First-principles data

Compound, System, Theory, Remark, "Core-level Ir 4f7/2 binding energy (from the Fermi level, calibrated to one measured line) [eV]", Core-level Ir 4f7/2 binding-energy shift (relative to the substrate's own line) [eV], Initial-state part of the Ir 4f7/2 shift (relative to the substrate's own line) [eV], Final-state (screening) part of the Ir 4f7/2 shift (relative to the substrate's own line) [eV]
bare Ir(111), "surface Ir atom (bonded to H and 9 Ir, and to 2 B of the adsorbate; 0.2 Å above the adsorbate-free surface's top heavy atom) beside reacted B2H6 (split into B2H3 (on Ir) and 3 × H (on Ir)), coverage 0.98 per nm²", r2SCAN ΔSCF on r2SCAN+rVV10 geometries, "its lab check passed, but had no case like this; other products may be lower", 60.80, -0.01, -0.28, 0.27